Computed values

According to r2SCAN+D3(BJ)+SOC, Al$_2$AsB$_2$P$_3$ (Pm, monoclinic) (remark: doubtful) has an electron effective mass of 0.40 m_e.

At the r2SCAN meta-GGA level, the magnesium indium oxide Mg$_2$In$_2$O$_5$ (R3m, rhombohedral) shows an electron effective mass of 0.28 m_e.